Simulation summary

| Crystal | Case | Method | Remark | Result |
|---|---|---|---|---|
| amorphous In-Ga-Zn oxide (In:Ga:Zn = 2:1:1) | O atom (of a hydroxyl; neighbours In at 2.13 Å (which has 4 O), In at 2.39 Å (6 O), In at 2.57 Å (6 O); H at 0.968 Å; 0.97 Å from the defect) at interstitial H (charge +1; as a hydroxyl; nearest metals In at 2.6 Å, In at 2.8 Å, In at 2.8 Å, In at 3.0 Å and Ga at 3.1 Å) | r²SCAN with a full core hole | such values missed their lab check; a learned potential made the glass | oxygen K-edge absorption threshold shift ΔE relative to the same atom in the absence of the defect 1.99 eV; O K-edge NEXAFS centroid shift referenced to the same atom without the defect 0.71 eV |
| a-InGaZnO4 obtained at a quenching rate of 3 K ps⁻¹ | O atom (neighbours Ga at 1.90 Å (which has 4 O), Ga at 1.98 Å (5 O), In at 2.20 Å (5 O), In at 2.23 Å (5 O); 2.24 Å from the defect) at an O vacancy (charge +2; the missing O was bonded to 3 In; nearest metals In at 1.9 Å, In at 2.3 Å, In at 2.3 Å, Ga at 3.0 Å and Ga at 3.5 Å) | r²SCAN with a full core hole | such values missed their lab check; a learned potential made the glass | oxygen K-edge absorption threshold shift ΔE relative to the same atom in the absence of the defect 0.00 eV; O K-edge NEXAFS centroid shift referenced to the same atom without the defect -0.39 eV |
| amorphous In-Ga oxide (In:Ga = 1:5) | O atom (of a hydroxyl; neighbours Ga at 1.84 Å (which has 4 O), In at 2.15 Å (6 O); H at 0.987 Å; 0.99 Å from the defect) at interstitial H (charge +1; as a hydroxyl; nearest metals Ga at 2.2 Å, Ga at 2.5 Å, In at 2.6 Å, Ga at 2.8 Å and Ga at 3.0 Å) | LAK with a full core hole on r²SCAN geometries | such values missed their lab check; a learned potential made the glass | oxygen K-edge absorption threshold shift ΔE relative to the same atom in the absence of the defect 1.84 eV; O K-edge NEXAFS centroid shift referenced to the same atom without the defect 0.90 eV |
| amorphous In-Ga oxide (In:Ga = 2:1) | O atom (neighbours Ga at 1.92 Å (which has 4 O), Ga at 1.93 Å (6 O), In at 2.23 Å (4 O), In at 2.62 Å (7 O); 2.34 Å from the defect) at an O vacancy (charge 0; the missing O was bonded to 2 In and 1 Ga; nearest metals In at 1.5 Å, In at 1.8 Å, Ga at 1.9 Å, Ga at 3.5 Å and In at 3.6 Å) | r²SCAN with half a core hole | such values missed their lab check; a learned potential made the glass | oxygen K-edge absorption threshold shift ΔE relative to the same atom in the absence of the defect -0.30 eV; O K-edge NEXAFS centroid shift referenced to the same atom without the defect -0.46 eV |
| amorphous phase of In-Ga-Zn-O with 1:1:4 cation stoichiometry | O atom (neighbours Zn at 1.95 Å (which has 4 O), In at 2.12 Å (4 O), In at 2.15 Å (4 O), Zn at 2.26 Å (4 O); 2.56 Å from the defect) at an O vacancy (charge 0; the missing O was bonded to 1 In, 1 Ga and 2 Zn; nearest metals Ga at 1.6 Å, Zn at 1.7 Å, In at 2.1 Å, Zn at 2.6 Å and Ga at 3.3 Å) | LAK with a full core hole on r²SCAN geometries | such values missed their lab check; a learned potential made the glass | oxygen K-edge absorption threshold shift ΔE relative to the same atom in the absence of the defect -0.38 eV; O K-edge NEXAFS centroid shift referenced to the same atom without the defect -0.12 eV |
| amorphous ternary oxide containing gallium and zinc in a mole ratio of 1 to 2 | O atom (neighbours Ga at 1.84 Å (which has 4 O), Zn at 1.91 Å (3 O), Zn at 1.92 Å (4 O); 3.41 Å from the defect) at an O vacancy (charge +2; the missing O was bonded to 1 Ga and 3 Zn; nearest metals Zn at 2.3 Å, Zn at 2.8 Å, Zn at 3.3 Å, Zn at 3.3 Å and Zn at 3.6 Å) | LAK with a full core hole on r²SCAN geometries | such values missed their lab check; a learned potential made the glass; includes a lasting rearrangement of the glass | oxygen K-edge absorption threshold shift ΔE relative to the same atom in the absence of the defect 0.35 eV; O K-edge NEXAFS centroid shift referenced to the same atom without the defect 0.14 eV |
| amorphous ternary oxide containing indium and zinc in a mole ratio of 1 to 5 | O atom (of those within 4 Å) whose 1s level changes most at an O vacancy (charge 0) | r²SCAN with half a core hole | such values missed their lab check; a learned potential made the glass; some sites may ionize in a larger cell; some sites include a lasting rearrangement of the glass | average defect-induced shift in the oxygen K-edge absorption onset over 24 sites, each referenced to the same atom without the defect -0.34 eV; O K-edge XANES onset shift vs. the same atom without the defect (min of 24 sites) -1.07 eV; displacement of the oxygen K-edge absorption threshold energy from the same atom's defect-free value, maximum over 24 sites 0.35 eV; 1σ width of the distribution of O K-edge absorption onset shifts over 24 sites 0.34 eV; chemical shift of the O K-edge NEXAFS onset from the same atom's defect-free value, mean across the 9 sites with 1 In and 3 Zn in the first coordination shell -0.32 eV; mean O K-edge threshold shift with respect to the defect-free structure at the same site, 8 sites bonded to 4 Zn -0.24 eV |
| amorphous ternary oxide containing gallium and zinc in a mole ratio of 5 to 1 | O atom (neighbours Ga at 1.85 Å (which has 4 O), Ga at 1.88 Å (4 O), Ga at 1.93 Å (4 O); 2.43 Å from the defect) at an O vacancy (charge +2; the missing O was bonded to 3 Ga; nearest metals Ga at 2.0 Å, Ga at 2.1 Å, Ga at 2.7 Å, Ga at 2.7 Å and Zn at 3.2 Å) | r²SCAN with a full core hole | such values missed their lab check; a learned potential made the glass | oxygen K-edge absorption threshold shift ΔE relative to the same atom in the absence of the defect 0.12 eV; O K-edge NEXAFS centroid shift referenced to the same atom without the defect -0.09 eV |
| amorphous In-Zn oxide (In:Zn = 2:1) | O atom (of a hydroxyl; neighbours Zn at 1.99 Å (which has 4 O), In at 2.30 Å (6 O), In at 2.46 Å (6 O); H at 0.983 Å; 0.98 Å from the defect) at interstitial H (charge +1; as a hydroxyl; nearest metals Zn at 2.4 Å, Zn at 2.6 Å, In at 2.7 Å, In at 2.9 Å and In at 2.9 Å) | r²SCAN with half a core hole | such values missed their lab check; a learned potential made the glass | oxygen K-edge absorption threshold shift ΔE relative to the same atom in the absence of the defect 2.33 eV; O K-edge NEXAFS centroid shift referenced to the same atom without the defect 1.41 eV |
| amorphous phase of In-Ga-Zn-O with 2:3:1 cation stoichiometry | O atom (of those within 4 Å) whose 1s level changes most at an O vacancy (charge 0) | r²SCAN with a full core hole | such values missed their lab check; a learned potential made the glass; some sites may ionize in a larger cell; some sites include a lasting rearrangement of the glass | average defect-induced shift in the oxygen K-edge absorption onset over 32 sites, each referenced to the same atom without the defect -0.24 eV; O K-edge XANES onset shift vs. the same atom without the defect (min of 32 sites) -1.16 eV; displacement of the oxygen K-edge absorption threshold energy from the same atom's defect-free value, maximum over 32 sites 0.52 eV; 1σ width of the distribution of O K-edge absorption onset shifts over 32 sites 0.41 eV; chemical shift of the O K-edge NEXAFS onset from the same atom's defect-free value, mean across the 6 sites with 2 In and 1 Ga in the first coordination shell -0.39 eV; O K-edge XAS onset shift versus the same atom in the defect-free cell, averaged over 3 sites with 2 In, 1 Ga and 1 Zn neighbours 0.21 eV |
| amorphous phase of In-Ga-Zn-O with 1:3:6 cation stoichiometry | O atom (neighbours Zn at 1.98 Å (which has 4 O), Zn at 1.99 Å (4 O), Zn at 2.01 Å (4 O), In at 2.18 Å (3 O); 1.54 Å from the defect) at an O vacancy (charge 0; the missing O was bonded to 1 In, 1 Ga and 2 Zn; nearest metals In at 1.6 Å, Ga at 1.9 Å, Zn at 2.1 Å, Zn at 2.1 Å and Zn at 3.5 Å) | r²SCAN with half a core hole | such values missed their lab check; a learned potential made the glass | oxygen K-edge absorption threshold shift ΔE relative to the same atom in the absence of the defect -0.13 eV; O K-edge NEXAFS centroid shift referenced to the same atom without the defect -0.20 eV |
| amorphous phase of In-Ga-Zn-O with 2:1:3 cation stoichiometry | O atom (neighbours Zn at 2.00 Å (which has 4 O), In at 2.12 Å (5 O), In at 2.20 Å (4 O), Zn at 2.27 Å (5 O); 2.88 Å from the defect) at an O vacancy (charge 0; the missing O was bonded to 3 In and 1 Zn; nearest metals Zn at 1.9 Å, In at 1.9 Å, In at 2.1 Å, In at 2.3 Å and Ga at 3.3 Å) | r²SCAN with half a core hole | such values missed their lab check; a learned potential made the glass | oxygen K-edge absorption threshold shift ΔE relative to the same atom in the absence of the defect -1.02 eV; O K-edge NEXAFS centroid shift referenced to the same atom without the defect -0.17 eV |